At the DFT (PBE) level, the (110) surface of zinc-blende InP in F-43m (12.6 Å film) shows a mean nearest-neighbour (NN) spacing of 2.558 Å, a slab thickness between the outermost nuclei of 11.00 Å and a shortest interatomic contact of 2.540 Å. At the DFT (PBE) level, the (11-20) NbVN2 surface in P3m1 (7.8 Å film) shows a mean nearest-neighbour (NN) spacing of 1.911 Å, a slab thickness between the outermost nuclei of 6.537 Å and a shortest interatomic contact of 1.829 Å. According to DFT (PBEsol), the (110) Si2CGe surface in Pmn21 (9.2 Å film) has a mean nearest-neighbour (NN) spacing of 2.006 Å, a slab thickness between the outermost nuclei of 7.747 Å and a shortest interatomic contact of 1.771 Å. At the PBE+D3(BJ) level, a nanosheet of NbSe2Br2 in P-1 (2 layers) shows a mean nearest-neighbour (NN) spacing of 2.543 Å, a thickness between the outermost atoms of 10.99 Å and a mean spacing of neighbouring layers of 6.617 Å. According to DFT (PBEsol), the (001) Ti3CN2 surface in Immm (18.0 Å film) has a mean nearest-neighbour (NN) spacing of 2.079 Å, a slab thickness between the outermost nuclei of 16.38 Å and a shortest interatomic contact of 2.004 Å. According to DFT (PBE), the (11-20) SnCdS3 surface in R-3 (9.9 Å film) has a mean nearest-neighbour (NN) spacing of 2.479 Å, a slab thickness between the outermost nuclei of 9.552 Å and a shortest interatomic contact of 2.398 Å. At the DFT (PBE) level, the (11-20) surface of Al3B2P2As3 in R3m (3.7 Å film) shows a mean nearest-neighbour (NN) spacing of 2.116 Å, a slab thickness between the outermost nuclei of 2.667 Å and a shortest interatomic contact of 1.922 Å. According to DFT (PBEsol), the (100) Mg2HgSeTe2 surface in Imm2 (4.5 Å film) has a mean nearest-neighbour (NN) spacing of 2.651 Å, a slab thickness between the outermost nuclei of 2.753 Å and a shortest interatomic contact of 2.563 Å. According to DFT (PBEsol), the (001) Zr2HfN3 surface in Immm (14.4 Å film) has a mean nearest-neighbour (NN) spacing of 2.206 Å, a slab thickness between the outermost nuclei of 12.61 Å and a shortest interatomic contact of 2.139 Å. According to DFT (PBE), the (100) ordered PdGe0.5Si0.5 surface in Pmn21 (7.0 Å film) has a mean nearest-neighbour (NN) spacing of 2.432 Å, a slab thickness between the outermost nuclei of 5.159 Å and a shortest interatomic contact of 2.367 Å. According to DFT (PBE), the (11-20) InAgTe2 surface in R3m (9.3 Å film) has a mean nearest-neighbour (NN) spacing of 2.768 Å, a slab thickness between the outermost nuclei of 8.012 Å and a shortest interatomic contact of 2.718 Å. According to DFT (PBE), the (11-20) ordered InP0.4As0.6 surface in R3m (6.5 Å film) has a mean nearest-neighbour (NN) spacing of 2.606 Å, a slab thickness between the outermost nuclei of 4.905 Å and a shortest interatomic contact of 2.543 Å. At the DFT (PBE) level, a slab model of the (110) surface of ordered Mg0.5Cd0.5 (about 8 Å thick, with Ca for the outermost Cd) shows a mean nearest-neighbour (NN) spacing of 2.967 Å, a thickness between the outermost atoms of 7.687 Å and a minimum distance d_min from a substitution site to any atom in the rest of the slab of 3.115 Å. At the r2SCAN meta-GGA level, the (100) surface of Zn5S4Se in Imm2 (5.7 Å film) shows a mean nearest-neighbour (NN) spacing of 2.288 Å, a slab thickness between the outermost nuclei of 4.298 Å and a shortest interatomic contact of 2.252 Å. At the DFT (PBE) level, the (100) TaTiSiGe surface in Pmn21 (7.0 Å film) shows a mean nearest-neighbour (NN) spacing of 2.522 Å, a slab thickness between the outermost nuclei of 5.665 Å and a shortest interatomic contact of 2.479 Å. According to PBE+D3(BJ), a sheet of MoSSe in Cm (2 layers) has a mean nearest-neighbour (NN) spacing of 2.440 Å, a thickness between the outermost atoms of 9.639 Å and a mean spacing of neighbouring layers of 6.214 Å. According to DFT (PBEsol), the (11-20) ζ-Nb4C3 surface (6.2 Å film) has a mean nearest-neighbour (NN) spacing of 2.084 Å, a slab thickness between the outermost nuclei of 4.679 Å and a shortest interatomic contact of 2.029 Å. According to DFT (PBEsol), the (110) c-BN surface (12.7 Å film) has a mean nearest-neighbour (NN) spacing of 1.531 Å, a slab thickness between the outermost nuclei of 11.47 Å and a shortest interatomic contact of 1.454 Å. According to DFT (PBE), the (11-20) Al2SrSi2 surface in P-3m1 (8.4 Å film) has a mean nearest-neighbour (NN) spacing of 2.619 Å, a slab thickness between the outermost nuclei of 6.578 Å and a shortest interatomic contact of 2.447 Å. At the DFT (PBEsol) level, the (100) surface of AgCuIn4 in I422 (10.2 Å film) shows a mean nearest-neighbour (NN) spacing of 2.718 Å, a slab thickness between the outermost nuclei of 8.735 Å and a shortest interatomic contact of 2.673 Å. At the DFT (PBE) level, the (110) HP3-SiS2 surface (13.4 Å film) shows a mean nearest-neighbour (NN) spacing of 2.115 Å, a slab thickness between the outermost nuclei of 13.89 Å and a shortest interatomic contact of 1.955 Å. At the r2SCAN meta-GGA level, the (110) B2 AuLu surface in Pm-3m (9.8 Å film) shows a mean nearest-neighbour (NN) spacing of 2.939 Å, a slab thickness between the outermost nuclei of 7.445 Å and a shortest interatomic contact of 2.903 Å. According to DFT (PBEsol), the (100) rutile-type CoF2 surface (11.5 Å film) has a mean nearest-neighbour (NN) spacing of 1.964 Å, a slab thickness between the outermost nuclei of 11.25 Å and a shortest interatomic contact of 1.939 Å. According to r2SCAN+D3(BJ), a sheet of HfSnSe2Te2 in Pm (2 layers) has a mean nearest-neighbour (NN) spacing of 2.734 Å, a thickness between the outermost atoms of 10.16 Å and a mean spacing of neighbouring layers of 6.658 Å.